HfZrNiP (P2_1/m, No. 11) / r²SCAN / calculated band gap including spin-orbit coupling: 0.00 eV
Y6GeTe5 (C2/m) / r²SCAN+rVV10 / calculated band gap including spin-orbit coupling: 0.00 eV